* hexagonal LaRhGa (space group P63/mmc): SOGGA electronic density of states near the Fermi level (within about 0.2 eV) 0.700 states/eV per atom
* orthorhombic NiHfAs2(001) surface (space group Pnma), 6.5 Å thick film: PBEsol electronic density of states near the Fermi level (within about 0.2 eV) 0.571 states/eV per atom
* Ag2ClF2 (space group Fddd), (001) surface, 9.5 Å film: r2SCAN+D3(BJ)-ATM electronic density of states near the Fermi level (within about 0.2 eV) 0.609 states/eV per atom
* tetragonal LaGa3Al(100) surface (space group I4mm), 4.5 Å thick film: HSE06 (remark: doubtful) electronic density of states near the Fermi level (within about 0.2 eV) 0.612 states/eV per atom
* monoclinic Y2ZnSn(100) surface (space group P21/m), 11.2 Å thick film: r2SCAN+rVV10 electronic density of states near the Fermi level (within about 0.2 eV) 0.968 states/eV per atom
* Sc2ZnGa, thin (110)-oriented layer, ≈9 Å thick, Ga → Al substitution at the outermost Ga sites: PBEsol electronic density of states near the Fermi level (within about 0.2 eV) 0.984 states/eV per atom
* Zr4CoPt (space group P4/mcc), (101) surface, 4.1 Å film: PBEsol electronic density of states near the Fermi level (within about 0.2 eV) 1.286 states/eV per atom
* tetragonal V2In(110) surface (space group I4/mmm), 6.7 Å thick film: r2SCAN electronic density of states near the Fermi level (within about 0.2 eV) 1.090 states/eV per atom
* orthorhombic Rh2B(010) surface (space group Pnma), 7.5 Å thick film: WC electronic density of states near the Fermi level (within about 0.2 eV) 1.060 states/eV per atom
* hexagonal La3CrAl3Ge2(10-10) surface (space group P-62m), 12.4 Å thick film: r2SCAN+rVV10 electronic density of states near the Fermi level (within about 0.2 eV) 0.319 states/eV per atom, near-E_F spin polarization 1.73 %, largest single-site spin moment (m_max) 3.582 μ_B
* trigonal Ta2WMoC4(11-20) surface (space group P3m1), 4.4 Å thick film: HSE06 electronic density of states near the Fermi level (within about 0.2 eV) 0.288 states/eV per atom
* Co, thin (0001)-oriented layer, ca. 15 Å thick: r2SCAN electronic density of states near the Fermi level (within about 0.2 eV) 0.782 states/eV per atom, near-E_F spin polarization -61.54 %, largest single-site spin moment (m_max) 2.116 μ_B
* Fe4Pt3Pd2 (space group C2/m), (001) surface, 7.7 Å film: PBEsol electronic density of states near the Fermi level (within about 0.2 eV) 0.945 states/eV per atom, near-E_F spin polarization -59.55 %, largest single-site spin moment (m_max) 3.185 μ_B
* Mg4Cu5Zn (space group P4/mmm), (110) surface, 8.7 Å film: HSEsol electronic density of states near the Fermi level (within about 0.2 eV) 0.315 states/eV per atom
* VSn2 (space group P6222), (0001) surface, 7.3 Å film: r2SCAN electronic density of states near the Fermi level (within about 0.2 eV) 0.531 states/eV per atom, near-E_F spin polarization -33.69 %, largest single-site spin moment (m_max) 2.713 μ_B
* hexagonal TiTe2 (space group P63mc), two-dimensional crystal, layer number N = 1: r2SCAN+D3(BJ)-ATM+SOC electronic density of states near the Fermi level (within about 0.2 eV) 0.431 states/eV per atom
* monoclinic TaV2N (space group C2/m): rev-vdW-DF2 electronic density of states near the Fermi level (within about 0.2 eV) 0.605 states/eV per atom, average v_F 3.106 10⁵ m/s
* orthorhombic Ag5Sn (space group Cmmm): HSE06 electronic density of states near the Fermi level (within about 0.2 eV) 0.233 states/eV per atom
* monoclinic HfVS2Se2 (space group Pm), two-dimensional crystal, layer number N = 1: vdW-DF2 electronic density of states near the Fermi level (within about 0.2 eV) 0.405 states/eV per atom, near-E_F spin polarization 81.14 %, largest single-site spin moment (m_max) 1.160 μ_B
* tetragonal Sc5RhGa4(110) surface (space group P4/mmm), 9.3 Å thick film: HSE06 electronic density of states near the Fermi level (within about 0.2 eV) 0.535 states/eV per atom
* monoclinic Hf2PtGa2 (space group C2/m): r2SCAN+SOC electronic density of states near the Fermi level (within about 0.2 eV) 0.629 states/eV per atom
* tetragonal Co3Pt(100) surface (space group I4/mmm), 9.0 Å thick film: HSEsol (remark: doubtful: the cells may be in different spin or electronic states, so their differences needn't come from the stated change) electronic density of states near the Fermi level (within about 0.2 eV) 0.256 states/eV per atom, near-E_F spin polarization -13.57 %, largest single-site spin moment (m_max) 2.299 μ_B
* orthorhombic ReFeP(010) surface (space group Pnma), 3.7 Å thick film: PBEsol electronic density of states near the Fermi level (within about 0.2 eV) 1.194 states/eV per atom, near-E_F spin polarization -46.94 %, largest single-site spin moment (m_max) 2.294 μ_B
* ScZn2 (space group P6/mmm), (11-20) surface, 10.7 Å film: r2SCAN electronic density of states near the Fermi level (within about 0.2 eV) 0.901 states/eV per atom